Q: What does r2SCAN+rVV10 shifted to the HSE06 gap give for La2GeS5 (space group P21/c)?
A: The E_onset (direct absorption, α = 1/μm) is 3.18 eV, the calculated optical absorption onset relative to Eg is 0.16 eV, the E_onset (direct absorption, α = 10/μm) is 3.53 eV, the coefficient of direct absorption for 589 nm light is 0.00 per μm and the limiting efficiency of a 0.5-micrometre-thick solar cell based on the direct absorption spectrum is 2.8 %.